First-principles data

ZrRu3Al2 (P-3m1, no. 164), (11-20) surface plane by r2SCAN (remark: on (11−20), next to Al, Ru and Zr) → N2 dissociated-state energy with the fragments next to each other (r2SCAN meta-GGA) -1.43 eV